crystal; system; theory; remark; result
breaking of the Si-O bond in a cluster model of SiO2, SiF3-OSi(OSiH3)3, on reaction with HF in the aqueous phase; microsolvated by 3 extra waters, 1 mol/L etchant, associative route; r2SCAN-D4/SMD//B3LYP-D4; this method missed its lab check; "complexation free energy at 25 °C (reactant complex minus separated reactants) 26.0 kJ/mol; Gibbs free energy difference ΔG at 25 °C of transition state 1 (Si-F formation accompanied by H transfer) with respect to the sum of the isolated reactants 25.8 kJ/mol; relative Gibbs energy of intermediate 1 (adduct, 25 °C, separated reactants = 0) -12.2 kJ/mol; free energy of the second transition state (formation of the Si–O bond) relative to the isolated reactants at 25 °C 7.6 kJ/mol; second-intermediate free energy referenced to the free reactants (adduct, 25 °C) -0.3 kJ/mol; free energy of adduct intermediate IM3 with respect to the isolated reactants at 25 °C -3.8 kJ/mol"
cleavage of the Si–Ge bond by aqueous OH⁻ in the SiH2(OH)-GeH3 cluster model of SiGe; microsolvated by 3 extra waters, 1 mol/L etchant, associative route; r2SCAN-D4/SMD//B3LYP-D4; this method missed its lab check; "complexation free energy at 25 °C (reactant complex minus separated reactants) -20.1 kJ/mol; ΔG of TS1 for Si-O bond formation at 25 °C with respect to the separate reactants 37.2 kJ/mol; relative Gibbs energy of intermediate 1 (adduct, 25 °C, separated reactants = 0) 5.0 kJ/mol; ΔG(separated reactants → Int2) at 25 °C, with the bond cleaved and a new substituent on the central atom -33.9 kJ/mol; Gibbs free energy of TS3 (H transfer) relative to the separated reactants at 25 °C -29.5 kJ/mol; Gibbs free energy of the product complex relative to the separated reactants at 25 °C -92.3 kJ/mol"
aqueous cleavage of the Hf-O bond of Hf(OH)3-OZr(OH)3 (a cluster model of doped or mixed HfO2) by HF with H3O⁺; with 3 extra waters treated explicitly, 1 mol L⁻¹ preassembled etchant, metal first coordinates the incoming group; LC-ωPBE-D3(BJ)/SMD//B3LYP-D4; "this method missed its lab check; includes the metal's uptake of water; the metal may hold too few waters; forms with a further bridge, which can be much lower, were left out"; "complexation free energy at 25 °C (reactant complex minus separated reactants) -120.7 kJ/mol; ΔG of TS1 for Hf-F bond formation at 25 °C with respect to the separate reactants -104.9 kJ/mol; ΔG of the first intermediate (bond unbroken, new non-aqua ligand on the metal) vs. separated reactants at 25 °C -177.1 kJ/mol; G(TS2, 2 H transfers) − G(separated reactants) at 25 °C -122.4 kJ/mol; relative Gibbs energy ΔG of INT2 (bond uncleaved, incoming non-water group bound to the metal, 25 °C, separated reactants as zero) -190.4 kJ/mol; Gibbs free energy of TS3 (Hf-O bond cleavage) relative to the separated reactants at 25 °C -118.0 kJ/mol"
Zr–N bond cleavage in Zr(OH)3-NH2 (a cluster model of an oxidized zirconium nitride surface) by HF2⁻ in aqueous solution; 3 additional explicit waters, etchant concentration 1 mol/L, via initial coordination of the entering group to the metal; ωB97M-V/SMD//B3LYP-D4; "this method missed its lab check; includes the metal's uptake of water; the metal may hold too few waters"; "complexation free energy at 25 °C (reactant complex minus separated reactants) -94.8 kJ/mol; ΔG of TS1 for Zr-F bond formation at 25 °C with respect to the separate reactants -62.5 kJ/mol; ΔG of the first intermediate (bond unbroken, new non-aqua ligand on the metal) vs. separated reactants at 25 °C -134.2 kJ/mol; free energy of the second transition state (formation of the Zr–F bond) relative to the isolated reactants at 25 °C -106.8 kJ/mol; relative Gibbs energy ΔG of INT2 (bond uncleaved, incoming non-water group bound to the metal, 25 °C, separated reactants as zero) -161.5 kJ/mol; Gibbs free energy of TS3 (Zr-N bond cleavage) relative to the separated reactants at 25 °C -117.1 kJ/mol"
the aqueous oxidation of the Si-Si bond of SiH2-SiH2 in the ring SiH2(SiH2)5 (a cluster model of amorphous silicon) by HO2⁻; 3 further explicit waters, etchant at 1 mol/L, multistep oxidation; PBE0-D3(BJ)/SMD//B3LYP-D4; this method missed its lab check; "complexation free energy at 25 °C (reactant complex minus separated reactants) 35.5 kJ/mol; ΔG of TS1 for Si-O bond formation at 25 °C with respect to the separate reactants 38.2 kJ/mol; ΔG(INT) vs. separated reactants (adduct, 25 °C) 18.3 kJ/mol; TS2 free energy relative to the sum of the isolated reactants (Si-O forms as Si-Si and O-O break with H transfer, T = 25 °C) 43.6 kJ/mol; Gibbs free energy of the product complex relative to the separated reactants at 25 °C -458.6 kJ/mol"
the aqueous cleavage of the Sn-O bond of Sn(OH)3-OIn(OH)2(H2O) (a cluster model of an oxide of In, Ga, Zn or Sn, such as IGZO or ITO) by H3PO4; 3 further explicit waters, etchant at 1 mol/L, a path on which the metal first binds the new group; LC-ωPBE-D3(BJ)/SMD//B3LYP-D4; "this method missed its lab check; includes the metal's uptake of water; the metal may hold too few waters; forms with a further bridge, which can be much lower, were left out"; "complexation free energy at 25 °C (reactant complex minus separated reactants) -109.2 kJ/mol; ΔG of TS1 for Sn-O bond formation at 25 °C with respect to the separate reactants -73.4 kJ/mol; ΔG of the first intermediate (bond unbroken, new non-aqua ligand on the metal) vs. separated reactants at 25 °C -122.2 kJ/mol; free energy of the second transition state (formation of the Sn–O bond) relative to the isolated reactants at 25 °C -103.9 kJ/mol; relative Gibbs energy ΔG of INT2 (bond uncleaved, incoming non-water group bound to the metal, 25 °C, separated reactants as zero) -131.1 kJ/mol; Gibbs free energy of TS3 (Sn-O bond cleavage) relative to the separated reactants at 25 °C -60.0 kJ/mol"
H3O⁺-assisted Si–O bond scission of Si(OH)F2-OH by aqueous HF; 3 additional explicit water molecules, 1 M preassociated etchant, associative pathway; PBE0-D3(BJ)/SMD//B3LYP-D4; this method missed its lab check; "complexation free energy at 25 °C (reactant complex minus separated reactants) 26.0 kJ/mol; ΔG of TS1 for Si-F bond formation at 25 °C with respect to the separate reactants 49.9 kJ/mol; relative Gibbs energy of intermediate 1 (adduct, 25 °C, separated reactants = 0) 20.6 kJ/mol; Gibbs energy ΔG of transition state 2 (transfer of hydrogen) relative to the infinitely separated reactants at 25 °C 22.3 kJ/mol; second-intermediate free energy referenced to the free reactants (adduct, 25 °C) 11.9 kJ/mol; Gibbs free energy of TS3 (Si-O bond cleavage) relative to the separated reactants at 25 °C 31.4 kJ/mol"
Hf–N bond scission by HF(aq) in the Hf(OH)3-NHHf(OH)3 cluster model of an oxidized Hf nitride surface; 3 additional explicit waters, etchant concentration 1 mol/L, via initial coordination of the entering group to the metal; r2SCAN-D4/SMD//B3LYP-D4; "this method missed its lab check; includes the metal's uptake of water; the metal may hold too few waters; forms with a further bridge, which can be much lower, were left out"; "complexation free energy at 25 °C (reactant complex minus separated reactants) -151.7 kJ/mol; ΔG of TS1 for Hf-F bond formation at 25 °C with respect to the separate reactants -136.4 kJ/mol; Gibbs free energy of the intermediate (bond intact, new non-water ligand on the metal) relative to the separated reactants at 25 °C -184.7 kJ/mol; Gibbs free energy of the product complex relative to the separated reactants at 25 °C -243.8 kJ/mol"
the aqueous oxidation of the Ge-Si bond of GeH(SiH3)2-SiH3 (a cluster model of SiGe) by H2O2; 3 further explicit waters, etchant at 1 mol/L, one-step oxidation; ωB97M-V/C-PCM//B3LYP-D4; this method missed its lab check; "complexation free energy at 25 °C (reactant complex minus separated reactants) 34.1 kJ/mol; Gibbs energy of the transition state relative to the separated reactants (Ge-O forms, Si-O forms, Ge-Si breaks, O-O breaks and 4 H transfers, 25 °C) 140.0 kJ/mol; Gibbs free energy of the product complex relative to the separated reactants at 25 °C -386.4 kJ/mol"
aqueous oxidation of the Si-Si bond of Si(OH)-Si at a corner of a ten-atom cage cut from silicon and capped with H, as on a (111) face (a cluster model of silicon) by peracetic acid; 3 additional explicit water molecules, 1 M etchant, stepwise oxidation; r2SCAN-D4/SMD//B3LYP-D4; this method missed its lab check; "complexation free energy at 25 °C (reactant complex minus separated reactants) 15.2 kJ/mol; Gibbs free energy of the first transition state (Si-O bond formation and 2 H transfers) relative to the separated reactants at 25 °C 64.6 kJ/mol; ΔG(INT) vs. separated reactants (adduct, 25 °C) 65.6 kJ/mol; TS2 free energy at 25 °C referenced to infinitely separated reactants (Si-O bond making, Si-Si and O-O bond breaking) 51.6 kJ/mol; Gibbs free energy of the product complex relative to the separated reactants at 25 °C -470.1 kJ/mol"
hydrolysis of the Si-Si bond in SiH(SiH3)2-SiH3 (a cluster model of silicon) in aqueous solution; extra explicit H2O: 3, medium: pure water, mechanism: direct with no adduct; DLPNO-CCSD(T)/CBS//B3LYP-D4 plus ωB97M-V/SMD solvation; this method missed its lab check; "complexation free energy at 25 °C (reactant complex minus separated reactants) 23.8 kJ/mol; free energy of the first transition state (Si–O bond formation, Si–Si bond breaking and hydrogen transfer) with respect to the isolated reactants at 25 °C 157.1 kJ/mol; Gibbs free energy of the intermediate (bond cleaved, new group on the central atom) relative to the separated reactants at 25 °C 146.3 kJ/mol; Gibbs free energy of the product complex relative to the separated reactants at 25 °C -23.6 kJ/mol"
aqueous-phase Si–N bond cleavage by H2O, aided by H3PO4, in the SiO_xN_y model cluster Si(OSiH3)3-NHSiH3; microsolvated by 3 extra waters, 1 mol/L etchant, associative route; r2SCAN-D4/SMD//B3LYP-D4; this method missed its lab check; "complexation free energy at 25 °C (reactant complex minus separated reactants) 24.6 kJ/mol; ΔG of TS1 for Si-O bond formation at 25 °C with respect to the separate reactants 64.6 kJ/mol; relative Gibbs energy of intermediate 1 (adduct, 25 °C, separated reactants = 0) 43.8 kJ/mol; Gibbs energy ΔG of transition state 2 (transfer of hydrogen) relative to the infinitely separated reactants at 25 °C 44.2 kJ/mol; second-intermediate free energy referenced to the free reactants (adduct, 25 °C) 17.8 kJ/mol; Gibbs free energy of TS3 (Si-N bond cleavage) relative to the separated reactants at 25 °C 26.8 kJ/mol"
aqueous cleavage of the Si-F bond of Si(OSiH3)3-F (a cluster model of fluorinated SiO2) by acid hydrolysis with H3O⁺; microsolvated by 3 extra waters, 1 mol/L etchant, associative route; DLPNO-CCSD(T)/CBS//B3LYP-D4 plus ωB97M-V/SMD solvation; "this method missed its lab check; probably too high, as the hydronium must stay beside the bond"; "complexation free energy at 25 °C (reactant complex minus separated reactants) 51.1 kJ/mol; ΔG of TS1 for Si-O bond formation at 25 °C with respect to the separate reactants 88.0 kJ/mol; ΔG(INT) vs. separated reactants (adduct, 25 °C) 86.3 kJ/mol; ΔG_TS2 (Si-F breaking + 2 H transfers, T = 25 °C, relative to the free reactants) 123.7 kJ/mol; Gibbs free energy of the product complex relative to the separated reactants at 25 °C 80.5 kJ/mol"
the aqueous cleavage of the Ge-Si bond of GeH(OH)2-SiH3 (a cluster model of SiGe) by OH⁻; 3 further explicit waters, etchant at 1 mol/L, associative path; PBE0-D3(BJ)/SMD//B3LYP-D4; this method missed its lab check; "complexation free energy at 25 °C (reactant complex minus separated reactants) 11.6 kJ/mol; Gibbs free energy difference ΔG at 25 °C of transition state 1 (Ge-O formation accompanied by H transfer) with respect to the sum of the isolated reactants 29.9 kJ/mol; relative Gibbs energy of intermediate 1 (adduct, 25 °C, separated reactants = 0) 27.8 kJ/mol; ΔG of TS2 vs. separated reactants (Ge–Si cleavage, 25 °C) 80.2 kJ/mol; ΔG(separated reactants → Int2) at 25 °C, with the bond cleaved and a new substituent on the central atom 68.6 kJ/mol; Gibbs free energy of TS3 (H transfer) relative to the separated reactants at 25 °C 75.1 kJ/mol"
aqueous oxidation of the Si-Si bond of Si(SiH3)(SnH3)(OH)-SiH3 (a cluster model of SiGeSn) by peracetic acid; 3 additional explicit water molecules, 1 M etchant, stepwise oxidation; PBE0-D3(BJ)/SMD//B3LYP-D4; this method missed its lab check; "complexation free energy at 25 °C (reactant complex minus separated reactants) 15.5 kJ/mol; Gibbs free energy of the first transition state (Si-O bond formation and 2 H transfers) relative to the separated reactants at 25 °C 66.9 kJ/mol; ΔG(INT) vs. separated reactants (adduct, 25 °C) 63.8 kJ/mol; TS2 free energy at 25 °C referenced to infinitely separated reactants (Si-O bond making, Si-Si and O-O bond breaking, 2 H transfers) 69.1 kJ/mol; Gibbs free energy of the product complex relative to the separated reactants at 25 °C -480.6 kJ/mol"
aqueous oxidation of the Si-H bond of Si-H at a corner of a ten-atom cage cut from silicon and capped with H, as on a (111) face (a cluster model of silicon) by peracetic acid; 3 additional explicit water molecules, 1 M etchant, single-step oxidation; PBE0-D3(BJ)/SMD//B3LYP-D4; this method missed its lab check; "complexation free energy at 25 °C (reactant complex minus separated reactants) 20.7 kJ/mol; ΔG‡ vs separated reactants (Si–O and H–O formation, Si–H and O–O cleavage, transfer of 4 H, 25 °C) 104.9 kJ/mol; Gibbs free energy of the product complex relative to the separated reactants at 25 °C -377.8 kJ/mol"
Si-O bond breaking by F⁻(aq) in SiO2 modeled as a Si(OSiH3)2(OH)-OH cluster; microsolvated by 3 extra waters, 1 mol/L etchant, associative route; LC-ωPBE-D3(BJ)/SMD//B3LYP-D4; this method missed its lab check; "complexation free energy at 25 °C (reactant complex minus separated reactants) 23.9 kJ/mol; ΔG of TS1 for Si-F bond formation at 25 °C with respect to the separate reactants 47.9 kJ/mol; ΔG(INT) vs. separated reactants (adduct, 25 °C) 35.6 kJ/mol; ΔG_TS2 (Si-O breaking + 2 H transfers, T = 25 °C, relative to the free reactants) 97.8 kJ/mol; Gibbs free energy of the product complex relative to the separated reactants at 25 °C 32.1 kJ/mol"
the aqueous cleavage of the Si-O bond of Si(OH)3-OAl(OH)2(H2O) (a cluster model of a silicate of Al) by F⁻; 3 further explicit waters, etchant at 1 mol/L, associative path; ωB97M-V/SMD//B3LYP-D4; "this method missed its lab check; includes the metal's uptake of water; the metal may hold too few waters; forms with a further bridge, which can be much lower, were left out"; "complexation free energy at 25 °C (reactant complex minus separated reactants) -15.9 kJ/mol; ΔG of TS1 for Si-F bond formation at 25 °C with respect to the separate reactants 48.0 kJ/mol; ΔG(INT) vs. separated reactants (adduct, 25 °C) 5.6 kJ/mol; ΔG of TS2 vs. separated reactants (Si–O cleavage, 25 °C) 11.6 kJ/mol; Gibbs free energy of the product complex relative to the separated reactants at 25 °C -10.1 kJ/mol"
aqueous cleavage of the Si-Si bond of Si(OH)-Si across the dimer of a nine-atom cage cut from Si(100) and capped with H (a cluster model of silicon) by F⁻; microsolvated by 3 extra waters, 1 mol/L etchant, associative route; ωB97M-V/C-PCM//B3LYP-D4; this method missed its lab check; "complexation free energy at 25 °C (reactant complex minus separated reactants) 20.1 kJ/mol; ΔG of TS1 for Si-F bond formation at 25 °C with respect to the separate reactants 69.4 kJ/mol; relative Gibbs energy of intermediate 1 (adduct, 25 °C, separated reactants = 0) 20.9 kJ/mol; free energy of the second transition state (Si–Si bond breaking) with respect to the isolated reactants at 25 °C 23.7 kJ/mol; ΔG(separated reactants → Int2) at 25 °C, with the bond cleaved and a new substituent on the central atom 8.8 kJ/mol; Gibbs free energy of TS3 (H transfer) relative to the separated reactants at 25 °C 25.8 kJ/mol"
Si(NHSiH3)2(NH2)-NHSiH3 + H2O reaction in aqueous solution (Si–N cleavage, silicon nitride cluster model); associative reaction in pure water with 3 more waters included explicitly; LC-ωPBE-D3(BJ)/SMD//B3LYP-D4; this method missed its lab check; "complexation free energy at 25 °C (reactant complex minus separated reactants) 9.6 kJ/mol; ΔG of TS1 for Si-O bond formation at 25 °C with respect to the separate reactants 83.1 kJ/mol; relative Gibbs energy of intermediate 1 (adduct, 25 °C, separated reactants = 0) 2.0 kJ/mol; G(TS2, 2 H transfers) − G(separated reactants) at 25 °C 44.0 kJ/mol; second-intermediate free energy referenced to the free reactants (adduct, 25 °C) 19.4 kJ/mol; Gibbs free energy of the product complex relative to the separated reactants at 25 °C -27.3 kJ/mol"
breaking of the Si-O bond in a cluster model of SiO2, Si(OSiH3)(OH)2-OSiH3, on reaction with HF in the aqueous phase; microsolvated by 6 extra waters, 1 mol/L etchant, associative route; ωB97M-V/SMD//B3LYP-D4; this method missed its lab check; "complexation free energy at 25 °C (reactant complex minus separated reactants) 23.1 kJ/mol; ΔG of TS1 for Si-F bond formation at 25 °C with respect to the separate reactants 59.3 kJ/mol; relative Gibbs energy of intermediate 1 (adduct, 25 °C, separated reactants = 0) 41.0 kJ/mol; G(TS2, 2 H transfers) − G(separated reactants) at 25 °C 42.1 kJ/mol; second-intermediate free energy referenced to the free reactants (adduct, 25 °C) 38.4 kJ/mol; Gibbs free energy of the product complex relative to the separated reactants at 25 °C 16.9 kJ/mol"
the aqueous cleavage of the Zn-O bond of Zn(OH)(H2O)2-OIn(OH)2(H2O) (a cluster model of an oxide of In, Ga, Zn or Sn, such as IGZO or ITO) by HF with H3O⁺; 3 further explicit waters, etchant at 1 mol/L, its parts already together, a path on which the metal first binds the new group; ωB97M-V/C-PCM//B3LYP-D4; "this method missed its lab check; includes the metal's uptake of water; the metal may hold too few waters; forms with a further bridge, which can be much lower, were left out"; "complexation free energy at 25 °C (reactant complex minus separated reactants) -93.1 kJ/mol; ΔG of TS1 for Zn-F bond formation at 25 °C with respect to the separate reactants -88.0 kJ/mol; Gibbs free energy of the intermediate (bond intact, new non-water ligand on the metal) relative to the separated reactants at 25 °C -125.4 kJ/mol; ΔG of TS2 vs. separated reactants (Zn–O cleavage, 25 °C) -74.2 kJ/mol; Gibbs free energy of the product complex relative to the separated reactants at 25 °C -77.7 kJ/mol"
Si-Si bond oxidation by H2O2 in water (silicon cluster model SiH2(OH)-SiH2SiH3); 3 additional explicit water molecules, 1 M etchant, stepwise oxidation; PBE0-D3(BJ)/SMD//B3LYP-D4; this method missed its lab check; "complexation free energy at 25 °C (reactant complex minus separated reactants) 19.5 kJ/mol; Gibbs free energy difference ΔG at 25 °C of transition state 1 (Si-O formation accompanied by H transfer) with respect to the sum of the isolated reactants 71.2 kJ/mol; ΔG(INT) vs. separated reactants (adduct, 25 °C) 69.4 kJ/mol; TS2 free energy relative to the sum of the isolated reactants (Si-O forms as Si-Si and O-O break with H transfer, T = 25 °C) 91.5 kJ/mol; Gibbs free energy of the product complex relative to the separated reactants at 25 °C -481.4 kJ/mol"
acid hydrolysis of the Si–O bond in the SiO2 cluster model SiF3-OSiH3 by aqueous H3O⁺; microsolvated by 3 extra waters, 1 mol/L etchant, associative route; DLPNO-CCSD(T)/CBS//B3LYP-D4 plus ωB97M-V/SMD solvation; "this method missed its lab check; probably too high, as the hydronium must stay beside the bond"; "complexation free energy at 25 °C (reactant complex minus separated reactants) 38.8 kJ/mol; Gibbs free energy difference ΔG at 25 °C of transition state 1 (Si-O formation accompanied by H transfer) with respect to the sum of the isolated reactants 67.0 kJ/mol; relative Gibbs energy of intermediate 1 (adduct, 25 °C, separated reactants = 0) 58.5 kJ/mol; Gibbs energy ΔG of transition state 2 (transfer of hydrogen) relative to the infinitely separated reactants at 25 °C 80.5 kJ/mol; second-intermediate free energy referenced to the free reactants (adduct, 25 °C) 71.4 kJ/mol; Gibbs free energy of TS3 (H transfer) relative to the separated reactants at 25 °C 72.3 kJ/mol"